{"compound": "bare W(110)", "system": "reaction TaCl5 → TaCl4* + Cl* at a full inhibitor layer of aniline (bound by aniline → C6H6N* + ½ H2; 2.0 per nm²), 1.48 nm² cell, gas at 10 Pa", "method": "transition-state theory on r²SCAN+rVV10", "remark": "not checked against measurements; the inhibitors move aside, over an unknown barrier; with estimated vibrations", "Arrhenius activation energy of the reaction from the adsorbed state (400 °C) [eV]": 0.24, "log10 of the prefactor of the reaction from the adsorbed state in s⁻¹ (400 °C)": 13.2, "log10 of the rate constant of the reaction from the adsorbed state in s⁻¹ (400 °C)": 11.4, "log10 of the reverse rate constant in s⁻¹ (400 °C)": 1.6, "log10 of the reaction probability per collision (400 °C)": 0.0}
{"compound": "bare Cu(110) slab", "system": "reaction Hf(NMe2)4 → C8H23HfN4* + H* (by C-H scission; Hf(NMe2)4 = tetrakis(dimethylamido)hafnium) at a full inhibitor layer of butanethiol (bound by BuSH → C4H9S* + ½ H2; 5.6 per nm²), less one molecule per cell,, 1.08 nm² supercell, gas pressure 10 Pa", "method": "transition-state theory on r²SCAN+rVV10", "remark": "not checked against measurements; the inhibitors move aside, over an unknown barrier; with estimated vibrations", "Arrhenius activation energy of the reaction from the adsorbed state (250 °C) [eV]": 1.95, "log10 of the prefactor of the reaction from the adsorbed state in s⁻¹ (250 °C)": 9.9, "log10 of the rate constant of the reaction from the adsorbed state in s⁻¹ (250 °C)": -8.9, "log10 of the reaction probability per collision (250 °C)": -21.4}
{"compound": "amorphous WO3 with 4.1 × 10¹⁴ OH/cm² (model of W native oxide)", "system": "reaction O-H* + Ru(EtCp)2 → O-Ru(EtCp)* + EtCpH (Ru(EtCp)2 = bis(ethylcyclopentadienyl)ruthenium) at a full inhibitor layer of acetic acid (bound by AcOH + OH* → C2H3O2* + H2O; 3.4 per nm²), 1.46 nm² supercell, gas pressure 10 Pa", "method": "transition-state theory on HSE06-D3(BJ)//r²SCAN+rVV10", "remark": "not checked against measurements; from a constrained structure, not a true saddle; its electronic state is in doubt; one patch of a glass that a learned potential made; with estimated vibrations", "Arrhenius activation energy of the reaction from the adsorbed state (250 °C) [eV]": 3.50, "log10 of the rate constant of the reaction from the adsorbed state in s⁻¹ (250 °C)": -20.5, "log10 of the reaction probability per collision (250 °C)": -30.9}
{"compound": "methylated amorphous SiO2 (a model of SiOCH), with 2.8 Si-CH3 and 1.4 OH per nm²", "system": "reaction Ru(tmm)(CO)3 → Ru(tmm)(CO)2* + CO (Ru(tmm)(CO)3 = tricarbonyl(trimethylenemethane)ruthenium) at a full inhibitor layer of acetic acid (bound by AcOH + OH* → C2H3O2* + H2O; 0.7 per nm²), 1.45 nm² cell, gas at 10 Pa", "method": "transition-state theory on r²SCAN+rVV10", "remark": "not checked against measurements; an unconfirmed saddle; one patch of a glass that a learned potential made; the slab may have a lower form; with estimated vibrations", "Arrhenius activation energy of the reaction from the adsorbed state (250 °C) [eV]": 1.72, "log10 of the prefactor of the reaction from the adsorbed state in s⁻¹ (250 °C)": 13.1, "log10 of the rate constant of the reaction from the adsorbed state in s⁻¹ (250 °C)": -3.4, "log10 of the reverse rate constant in s⁻¹ (250 °C)": 10.0, "log10 of the reaction probability per collision (250 °C)": -17.1}
{"compound": "amorphous HfO2 with 6.7 OH/nm²", "system": "reaction O-H* + MoCl5 → O-MoCl4* + HCl at a full inhibitor layer of aniline (bound by aniline + OH* → C6H6N* + H2O; 4.2 per nm²), less one molecule per cell,, 1.19 nm² supercell, gas pressure 10 Pa", "method": "transition-state theory on optB88-vdW//r²SCAN+rVV10", "remark": "not checked against measurements; one patch of a glass that a learned potential made; with estimated vibrations", "Arrhenius activation energy of the reaction from the adsorbed state (400 °C) [eV]": 0.80, "log10 of the rate constant of the reaction from the adsorbed state in s⁻¹ (400 °C)": 7.5, "log10 of the reaction probability per collision (400 °C)": -0.4}
{"compound": "bare Ru(0001) slab", "system": "reaction [C2H3O2]* + TiCl4 → Cl* + [C2H3O2]TiCl3* at a full inhibitor layer of acetic acid (bound by AcOH → C2H3O2* + ½ H2; 7.6 per nm²), less one molecule per cell,, 1.57 nm² supercell, gas pressure 10 Pa", "method": "transition-state theory on rev-vdW-DF2//r²SCAN+rVV10", "remark": "not checked against measurements; from a constrained structure, not a true saddle; with estimated vibrations", "Arrhenius activation energy of the reaction from the adsorbed state (250 °C) [eV]": 0.53, "log10 of the rate constant of the reaction from the adsorbed state in s⁻¹ (250 °C)": 7.5, "log10 of the reverse rate constant in s⁻¹ (250 °C)": 0.4, "log10 of the forward rate per site in s⁻¹, ignoring the reverse reaction (250 °C)": 0.1}
{"compound": "amorphous Si3N4 film surface with NH2 and NH site densities of 4.3 and 4.3 nm⁻², respectively", "system": "reaction N-H* + Hf(OiPr)4 → N-Hf(OiPr)3* + iPrOH (Hf(OiPr)4 = tetraisopropoxohafnium) at a full inhibitor layer of acetylacetone (enol) (bound by Hacac + NH2* → C5H7O2* + NH3; 3.4 per nm²), less one molecule per cell,, 1.16 nm² supercell, gas pressure 10 Pa", "method": "transition-state theory on rev-vdW-DF2//r²SCAN+rVV10", "remark": "not checked against measurements; crowded by its periodic images; from a constrained structure, not a true saddle; its edge-sharing tetrahedra may be unusually reactive; one patch of a glass that a learned potential made; the slab has a lower form; with estimated vibrations", "Arrhenius activation energy of the reaction from the adsorbed state (250 °C) [eV]": 2.98, "log10 of the rate constant of the reaction from the adsorbed state in s⁻¹ (250 °C)": -15.6}
{"compound": "amorphous Ta2O5 with 4.7 OH/nm²", "system": "reaction O-H* + Ru(PhEt)(Et-chd) → O-Ru(PhEt)(Et-chd·H)* (Ru(PhEt)(Et-chd) = (1-ethyl-1,4-cyclohexadiene)(ethylbenzene)ruthenium), 1.27 nm² supercell, gas pressure 10 Pa", "method": "transition-state theory on optB88-vdW//r²SCAN+rVV10", "remark": "r2SCAN+rVV10 missed its lab check on sticking probabilities; a lower path may exist; a structure isn't fully relaxed; one patch of a glass that a learned potential made; the slab has a lower form; with estimated vibrations", "Arrhenius activation energy of the reaction from the adsorbed state (250 °C) [eV]": 0.56, "log10 of the rate constant of the reaction from the adsorbed state in s⁻¹ (250 °C)": 6.3, "log10 of the forward rate per site in s⁻¹, ignoring the reverse reaction (250 °C)": 4.1}
{"compound": "amorphous TiO2 with 4.1 OH/nm²", "system": "reaction O-H* + TiCl4 → O-TiCl3* + HCl at a full inhibitor layer of bis(dimethylamino)dimethylsilane (bound by SiMe2(NMe2)2 + H* → SiC4H12N* + C2H7N; 2.0 per nm²), 1.46 nm² supercell, gas pressure 10 Pa", "method": "transition-state theory on r²SCAN+rVV10", "remark": "not checked against measurements; from a constrained structure, not a true saddle; one patch of a glass that a learned potential made; the products lie above the transition state; with estimated vibrations", "Arrhenius activation energy of the reaction from the adsorbed state (250 °C) [eV]": 0.24, "log10 of the prefactor of the reaction from the adsorbed state in s⁻¹ (250 °C)": 11.7, "log10 of the rate constant of the reaction from the adsorbed state in s⁻¹ (250 °C)": 9.3, "log10 of the reaction probability per collision (250 °C)": -6.3}
{"compound": "clean TiN(100) surface", "system": "reaction [C4H9S]* + Mo(cht)(CO)3 → [C4H9S]Mo(cht)(CO)2* + CO (Mo(cht)(CO)3 = tricarbonyl(cycloheptatriene)molybdenum) at a full inhibitor layer of butanethiol (bound by BuSH → C4H9S* + ½ H2; 5.6 per nm²), less one molecule per cell,, 1.78 nm² supercell, gas pressure 10 Pa", "method": "transition-state theory on rev-vdW-DF2//r²SCAN+rVV10", "remark": "not checked against measurements; a higher saddle may lie on the way; from a constrained structure, not a true saddle; the reference layer relaxed to a lower form; the true top may be higher; with estimated vibrations", "Arrhenius activation energy of the reaction from the adsorbed state (250 °C) [eV]": 3.16, "log10 of the rate constant of the reaction from the adsorbed state in s⁻¹ (250 °C)": -19.6, "log10 of the reaction probability per collision (250 °C)": -33.9}
{"compound": "amorphous MoO3 with an OH density of 4.1 nm⁻², as a model of native Mo oxide", "system": "reaction O-H* + MoO2Cl2 → O-MoO2Cl* + HCl at a full inhibitor layer of (dimethylamino)trimethylsilane (bound by SiMe3(NMe2) + H* → SiC3H9* + C2H7N; 2.7 per nm²), 1.46 nm² supercell, gas pressure 10 Pa", "method": "transition-state theory on ωB97M-V//r²SCAN+rVV10", "remark": "not checked against measurements; a surface atom is drawn up, over an unknown barrier; from a constrained structure, not a true saddle; one patch of a glass that a learned potential made; the products lie above the transition state; with estimated vibrations", "Arrhenius activation energy of the reaction from the adsorbed state (400 °C) [eV]": 0.39, "log10 of the rate constant of the reaction from the adsorbed state in s⁻¹ (400 °C)": 10.3, "log10 of the reaction probability per collision (400 °C)": -4.6}
{"compound": "native copper oxide modeled as Cu2O(100) with 5.6 bridging OH nm⁻²", "system": "reaction Ru(EtCp)2 → C14H17Ru* + H* (by C-H scission, and then H2O leaves to the gas; Ru(EtCp)2 = bis(ethylcyclopentadienyl)ruthenium) at a full inhibitor layer of bis(dimethylamino)dimethylsilane (bound by SiMe2(NMe2)2 + H* → SiC4H12N* + C2H7N; 1.4 per nm²), less one molecule per cell,, 1.43 nm² supercell, gas pressure 10 Pa", "method": "transition-state theory on rev-vdW-DF2//r²SCAN+rVV10", "remark": "not checked against measurements; with estimated vibrations", "Arrhenius activation energy of the reaction from the adsorbed state (250 °C) [eV]": 1.43, "log10 of the rate constant of the reaction from the adsorbed state in s⁻¹ (250 °C)": -0.2, "log10 of the reverse rate constant in s⁻¹ (250 °C)": 11.1, "log10 of the reaction probability per collision (250 °C)": -9.4}
{"compound": "bare Mo(110) slab", "system": "reaction SiH2(NEt2)2 → C8H21N2Si* + H* (by C-H scission; SiH2(NEt2)2 = bis(diethylamino)silane) at a full inhibitor layer of butanethiol (bound by BuSH → C4H9S* + ½ H2; 5.9 per nm²), less one molecule per cell,, 1.54 nm² supercell, gas pressure 10 Pa", "method": "transition-state theory on r²SCAN+rVV10", "remark": "not checked against measurements; an unconfirmed saddle; with estimated vibrations", "Arrhenius activation energy of the reaction from the adsorbed state (250 °C) [eV]": 1.35, "log10 of the prefactor of the reaction from the adsorbed state in s⁻¹ (250 °C)": 11.7, "log10 of the rate constant of the reaction from the adsorbed state in s⁻¹ (250 °C)": -1.3, "log10 of the reverse rate constant in s⁻¹ (250 °C)": 3.4, "log10 of the reaction probability per collision (250 °C)": -16.8}
{"compound": "NH2/NH3-terminated AlN(0001), with NH2 on 3/4 and NH3 on 1/4 of the topmost Al atoms", "system": "reaction N-H* + Hf(MeCp)2Me2 → N-Hf(MeCp)2Me* + CH4 (with that N pulled off the surface in the product's settled form, so that the unit has no bond to the surface; Hf(MeCp)2Me2 = dimethylbis(methylcyclopentadienyl)hafnium), 1.00 nm² supercell, gas pressure 10 Pa", "method": "transition-state theory on r²SCAN+rVV10", "remark": "this method missed its lab check on sticking probabilities; the polar slab has an unscreened field; the saddle covers only part of the step", "Arrhenius activation energy of the reaction from the adsorbed state (250 °C) [eV]": 2.08, "log10 of the prefactor of the reaction from the adsorbed state in s⁻¹ (250 °C)": 11.5, "log10 of the rate constant of the reaction from the adsorbed state in s⁻¹ (250 °C)": -8.5, "log10 of the reaction probability per collision (250 °C)": -19.9}
{"compound": "bare (001) face of TiSi2 in the C54 structure (Strukturbericht notation)", "system": "reaction Ru(acac)2(CO)2 → Ru(acac)(CO)2* + acac* (with further changes of bonds; Ru(acac)2(CO)2 = bis(acetylacetonato)dicarbonylruthenium), 1.57 nm² supercell, gas pressure 10 Pa", "method": "transition-state theory on rev-vdW-DF2//r²SCAN+rVV10", "remark": "this method missed its lab check on sticking probabilities; a higher saddle may lie on the way; a lower, reacted state exists; crowded by its periodic images; includes a rearrangement of the surface; its electronic state is in doubt; other bonds change too; the adsorbed molecule has a nearly broken bond; the slab has a lower form", "Arrhenius activation energy of the reaction from the adsorbed state (250 °C) [eV]": 1.19, "log10 of the rate constant of the reaction from the adsorbed state in s⁻¹ (250 °C)": 3.4, "log10 of the forward rate per site in s⁻¹, ignoring the reverse reaction (250 °C)": 3.3}
{"compound": "clean TiC(100) surface", "system": "reaction BuSH → SBu* + H* (by S-H scission; BuSH = butanethiol), 1.21 nm² supercell, gas pressure 10 Pa", "method": "transition-state theory on optB88-vdW//r²SCAN+rVV10", "remark": "r2SCAN+rVV10 missed its lab check on sticking probabilities", "Arrhenius activation energy of the reaction from the adsorbed state (250 °C) [eV]": 0.26, "log10 of the rate constant of the reaction from the adsorbed state in s⁻¹ (250 °C)": 10.1, "log10 of the reverse rate constant in s⁻¹ (250 °C)": 6.0, "log10 of the forward rate per site in s⁻¹, ignoring the reverse reaction (250 °C)": 4.4}
{"compound": "Si(100)-(2×1), with one H on each dimer atom", "system": "reaction BuSH → SBu* + H* (by S-H scission, opening one of the surface's Si-Si bonds; BuSH = butanethiol), 1.18 nm² cell, gas at 10 Pa", "method": "transition-state theory on ωB97M-V//r²SCAN+rVV10", "remark": "r2SCAN+rVV10 missed its lab check on sticking probabilities", "Arrhenius activation energy of the reaction from the adsorbed state (250 °C) [eV]": 1.51, "log10 of the rate constant of the reaction from the adsorbed state in s⁻¹ (250 °C)": -2.3, "log10 of the reverse rate constant in s⁻¹ (250 °C)": -6.2, "log10 of the reaction probability per collision (250 °C)": -15.4}
{"compound": "clean Si0.5Ge0.5(100)-p(2×2) with buckled dimers", "system": "reaction Si2H6 → SiH2(SiH3)* + H*, 1.22 nm² supercell, gas pressure 10 Pa", "method": "transition-state theory on HSE06-D3(BJ)//r²SCAN+rVV10", "remark": "r2SCAN+rVV10 missed its lab check on sticking probabilities; a lower path may exist; one random arrangement of the alloy", "Arrhenius activation energy of the reaction from the adsorbed state (250 °C) [eV]": 0.26, "log10 of the rate constant of the reaction from the adsorbed state in s⁻¹ (250 °C)": 8.7, "log10 of the reverse rate constant in s⁻¹ (250 °C)": -2.1, "log10 of the forward rate per site in s⁻¹, ignoring the reverse reaction (250 °C)": 4.1}